DFT results

[DFT-r2SCAN] CaMgO2 (space group Pnma, #62): size of the Mg NMR quadrupolar coupling C_Q = 4.93 MHz, highest Mg NQR frequency = 1.36 MHz
[DFT-r2SCAN] MgGa4Al4 (space group I4/mmm, #139): formation energy from the elements = 0.1 eV per atom
[DFT-r2SCAN] V4P3 (space group Cmcm, #63): calculated energy band gap = 0.0 eV
[DFT-r2SCAN] Hf2ZrPd3 (space group Cmmm, #65): formation energy from the elements = -0.6 eV per atom
[DFT-HSE06] Pd4BiSb (space group C2/m, #12): calculated energy gap including spin-orbit interaction = 0.00 eV
[DFT-r2SCAN] MgPtO2 (space group Cmmm, #65): nearest-neighbour bond length d(Pt–O) = 1.99 Å, nearest-neighbour bond length d(Mg–O) = 2.01 Å
[DFT-r2SCAN] Pd2Zn3In (space group P6/mmm, #191): bare conduction-electron plasma energy E_p = 6.89 eV, minimum unscreened plasma energy over polarizations = 6.25 eV, lowest-energy plasmon = 11.42 eV, plasmonic quality factor −ε_1/ε_2 at 633 nm = 0.31, α_s (opaque sample) = 31 %, luminous transmittance of a 10 nm thick film = 32 %
[r2SCAN+U] Ba5SrLa2Fe4O15 (space group Cc): μ_0M_s = 0.27 T